orthorhombic Lu1 Pr1 Se3 in Cmcm, No. 63 | r²SCAN+rVV10 | elastic constant C$_{44}$: 23.6 GPa | elastic constant C$_{55}$: 33.4 GPa | elastic constant C$_{66}$: 50.2 GPa
hexagonal Al12 Pt7 Y2 in P$\bar{6}$, No. 174 | r2SCAN | reflectivity at 450 nm: 48 % | reflectivity at 550 nm: 51 % | reflectivity at 633 nm: 54 % | reflectivity at 650 nm: 55 %
ZnGa11 in P6/mmm | r2SCAN | Ga–Ga nearest-neighbor distance: 2.72 Å | Zn–Zn nearest-neighbor distance: 2.79 Å
VFe6Rh in P4/mmm | r2SCAN | site-resolved magnetic moment (V): -1.80 Bohr magnetons | site-resolved magnetic moment (Rh): 0.97 Bohr magnetons
rhombohedral Ga17 In2 in R$\bar{3}$m, No. 166 | r2SCAN | bulk resistivity times mean free path along the axis where the product is largest: 11.1 ×10⁻¹⁶ Ω m²
monoclinic Ba2 Ge2 Ir1 in C2/m, No. 12 | r2SCAN (remark: metallic, and in good metals electrons carry most of the heat) | bulk/shear modulus ratio: 1.93 | longitudinal sound velocity: 3.01 km s⁻¹ | v$_{t}$: 1.67 km s⁻¹ | Debye sound velocity v$_{D}$: 1.86 km s⁻¹ | Debye temperature (Θ$_{D}$): 180 K | minimum phonon thermal conductivity: 0.38 W m-1 K-1
tetragonal Al2 Mg1 Ni3 in P4/mmm, No. 123 | r2SCAN | interband part of Im ε(ω) at a photon energy of 0.5 eV: 42 | interband part of Im ε(ω) at a photon energy of 0.75 eV: 34 | interband part of Im ε(ω) at a photon energy of 1 eV: 19 | interband part of Im ε(ω) at a photon energy of 1.25 eV: 13 | interband part of Im ε(ω) at a photon energy of 1.5 eV: 9.8 | interband part of Im ε(ω) at a photon energy of 2 eV: 8.9
triclinic In2 S2 Se1 Si1 in P$\bar{1}$, No. 2 | r²SCAN+rVV10 | 3p-projected electron count per S site in the occupied bands: 4.6 | centroid of the occupied S 3p PDOS (E$_{VBM}$ = 0): -3.70 eV
tetragonal Ir1 Mg1 Y2 in P4/mmm, No. 123 | r2SCAN | bulk resistivity times mean free path along the axis where the product is largest: 19.5 ×10⁻¹⁶ Ω m²
orthorhombic Ge1 H3 K1 in Pnma, No. 62 | r²SCAN+SOC | SOC-induced valence-band spin splitting: 0.00 meV | spin-splitting coefficient α$_{VB}$: 0.00 eV Å | spin-splitting energy ΔE (CB): 0.00 meV | spin-splitting coefficient α$_{CB}$: 0.00 eV Å
monoclinic Au1 Cs1 Rb1 Sb1 in P2$_{1}$/m, No. 11 | r²SCAN+rVV10 | magnitude of C$_{Q}$(Rb): 1.70 MHz | highest pure quadrupole resonance frequency of rubidium: 0.883 MHz | Sb-site V$_{zz}$: -14.2 ×10²¹ V/m² | EFG asymmetry parameter η at the Sb site: 0.25 | magnitude of C$_{Q}$(Sb): 186 MHz | highest pure quadrupole resonance frequency of antimony: 55.1 MHz
rhombohedral Br1 H1 I1 Pu1 in R3m, No. 160 | r²SCAN+rVV10 | calculated energy band gap: 0.63 eV
CaMg3In7 in Cmcm | r2SCAN | Ca-site V$_{zz}$: 1.52 ×10²¹ V/m² | EFG asymmetry parameter η at the Ca site: 0.57 | magnitude of C$_{Q}$(Ca): 1.50 MHz | highest pure quadrupole resonance frequency of calcium: 0.309 MHz
ScMoB2 in Pmc21 | r2SCAN | absorption cross section per particle volume (C$_{abs}$/V) for a small sphere immersed in water, 400 to 700 nm: 12 μm²/μm³ | absorption cross section per particle volume (C$_{abs}$/V) for a small sphere immersed in water, 700 to 1350 nm: 4.1 μm²/μm³
Ti8Rh3Pd in P4/mmm | r2SCAN | real permittivity ε′ at 633 nm: 3.1 | imaginary part of the dielectric function at 633 nm: 35
tetragonal Ba5 Ga1 Mg4 in P4/mmm, No. 123 | r2SCAN | calculated energy band gap: 0.00 eV